Simulation summary

## amorphous gallium-zinc oxide (1:5 Ga:Zn), Zn atom (bonded to 4 O at 1.96 to 2.01 Å), defect-free, melt-quenched sample 6
r2SCAN with semicore states results
remark: such values missed their lab check; a learned potential made the glass; the sign means little, as η is near 1
C_Q(⁶⁷Zn): 11.4 MHz

## hafnium dioxide in Pca2₁, no. 29, Y_Hf–Sr_Hf center, charge 0, spin 1/2, about C1 symmetry, nucleus: Sr with 8 O at 2.33 to 2.86 Å, part of the defect, 2.47 Å from the atom with the most spin
PBEsol on HSE06 geometries results
remark: a lower, rearranged state exists; the electron may be partly the host's own; the isotropic part lacks core polarization
isotropic HFC of ⁸⁷Sr: 0.68 MHz
b(⁸⁷Sr) (hyperfine convention A∥ = a + 2b): -0.57 MHz